compound  theory  remark  threshold shift [V]  added thickness [Å]  energy per cation from its crystalline oxide [eV]
amorphous SiO2/HfO2 with an oxide layer of 75% Al and 25% Te  r2SCAN meta-GGA  a learned potential made the glass  -0.056  2.39  0.230
amorphous SiO2–HfO2 dielectric stack incorporating a layer of Ba–Nb–O with cation fractions of 75% Ba and 25% Nb  r2SCAN meta-GGA  a learned potential made the glass  -1.18  3.15  -1.32
amorphous SiO2–HfO2 dielectric stack incorporating a layer of La–Sr–O with cation fractions of 50% La and 50% Sr  r2SCAN meta-GGA  a learned potential made the glass  -0.976  2.75  -0.782